First-principles data

r2SCAN meta-GGA run on BaSr6Ca6 (P6/mmm, #191) finished: ΔEf = 0.06 eV per atom
r2SCAN meta-GGA run on SrMgPt2Ga2 (P-3m1, #164) finished: electric field gradient Vzz at Sr = -4.60 ×10²¹ V/m², EFG asymmetry parameter η at the Sr site = 0.00, unsigned quadrupole coupling constant (QCC) of Sr = 33.9 MHz, maximum strontium nuclear quadrupole resonance (NQR) frequency = 5.66 MHz, electric field gradient Vzz at Mg = 0.94 ×10²¹ V/m², EFG asymmetry parameter η at the Mg site = 0.00
r2SCAN meta-GGA run on Gd2Be2GeSi (P-6m2) finished: shortest Be–Ge distance = 2.26 Å, shortest Be–Si distance = 2.26 Å, shortest Gd–Be distance = 3.04 Å
r2SCAN meta-GGA run on VNi4Ru (Cmcm, #63) finished: (ρλ)_max (worst transport axis) = 14.5 ×10⁻¹⁶ Ω m²
r2SCAN meta-GGA run on KLi6IrO6 (R-3m, #166) finished: B0 = 101 GPa
r2SCAN shifted to the HSE06 gap run on EuV2O6(IO3) (Pbcm, #57) finished: refractive index for 589 nm light polarised parallel to the a-axis = 2.22, b-axis refractive index at 589 nm = 2.17, refractive index nc at 589 nm = 2.10
r2SCAN+rVV10 run on PdSO4 (Cc) finished: B0 = 36 GPa
r2SCAN+rVV10 run on Na3P3O9·6H2O (P-1, #2) finished: ΔEf = -1.69 eV per atom; vs measured: NaH2PO4(H2O) (Pna21): formation enthalpy -438.1 kcal/mol (298 K)
r2SCAN meta-GGA run on Ti5Pd3 (P4/mmm, #123) finished: titanium 3d occupation number per atom = 2.9, barycentre of the filled part of the Ti 3d band referenced to the Fermi energy = -1.47 eV, palladium 4d occupation number per atom = 9.2, barycentre of the filled part of the Pd 4d band referenced to the Fermi energy = -3.84 eV
r2SCAN meta-GGA run on Y2Ni4GaGe3 (P-4m2) finished: B0 = 134 GPa
r2SCAN meta-GGA run on CoNi2Pt3 (Cmmm) finished: (ρλ)_max (worst transport axis) = 9.37 ×10⁻¹⁶ Ω m², spin polarization of the current = 50 %
r2SCAN meta-GGA run on YIrGa4 (Pmma, #51) finished: unscreened plasma frequency = 2.95 eV, rms electron group velocity at EF = 4.49 ×10⁵ m/s, bulk resistivity × electron mean free path = 30.1 ×10⁻¹⁶ Ω m², minimum plasma energy ħω_p = 2.83 eV, maximum plasma frequency = 3.02 eV, ρλ product along the best axis = 28.0 ×10⁻¹⁶ Ω m²